Computed values

Crystal & Space group & Case & Functional & Remark & A$_{iso}$(²⁹Si) [MHz] & b(²⁹Si) (A∥ = a + 2b) [MHz] \\
\hline
beta-Si$_{3}$N$_{4}$ & - & defect pair of substitutional carbon on the silicon site and a nitrogen vacancy defect (C$_{\mathrm{Si}}$–Vac$_{\mathrm{N}}$), charge 0, spin 1/2, on the N site with 3 Si at a mean 1.73 Å, about Cs symmetry, nucleus: Si with 4 N at 1.73 to 1.74 Å, 5.17 Å from the atom with the most spin, mean of 2 alike & HSE06 hybrid DFT & the isotropic part lacks core polarization & -5.49 & -0.36 \\
4H-SiC & P63mc & O on C's site next to interstitial H, 4H polytype, charge 0, spin 1/2, on the quasi-cubic site of C, about C1 symmetry, nucleus: Si with 4 C at 1.88 to 1.89 Å, 2.96 Å from the atom with the most spin & PBEsol on HSE06 geometries & this charge is never the stable one; rough, as it's sensitive to the k-mesh; the isotropic part lacks core polarization & -12.7 & -1.81 \\
Si & - & defect pair of a germanium substitutional and an iron interstitial (Ge$_{\mathrm{Si}}$–Fe$_{\mathrm{i}}$), charge +1, spin 3/2, about Cs symmetry, nucleus: Si with 4 Si at 2.33 to 2.35 Å, 4.8 Å from the atom with the most spin & HSE06 hybrid DFT & the isotropic part lacks core polarization & -5.75 & -1.08 \\
Si2N2O & Cmc21 & C on N's site next to a vacancy of O, charge +2, spin 1/2, about C1 symmetry, nucleus: Si with 1 O at 1.62 Å, 2 N at 1.71 to 1.75 Å and 1 C at 1.80 Å, 1.8 Å from the atom with the most spin & r2SCAN on HSE06 geometries & the isotropic part lacks core polarization & 39.7 & -1.18 \\
low quartz (SiO$_{2}$) & - & defect pair of a fluorine interstitial and a fluorine interstitial (F$_{\mathrm{i}}$–F$_{\mathrm{i}}$), charge -1, spin 1/2, about C1 symmetry, nucleus: Si with 4 O at 1.60 to 1.66 Å, 1.66 Å from the atom with the most spin & HSE06 hybrid DFT & this charge is never the stable one; HSE06, which gave the structure, may spread the hole too far; the isotropic part lacks core polarization & 20.2 & -1.24 \\
zinc-blende Si$_{0.5}$Ge$_{0.5}$ & F$\bar{4}$3m, No. 216 & interstitial silicon (Si$_{\mathrm{i}}$), an ordered alloy, charge +1, spin 1/2, about C1 symmetry, nucleus: Si with 4 Si at 2.34 to 2.41 Å and 1 Ge at 2.74 Å, part of the defect, 2.41 Å from the atom with the most spin & HSE06 hybrid DFT & this charge is never the stable one; sensitive to the k-mesh; the isotropic part lacks core polarization & 6.57 & 1.78 \\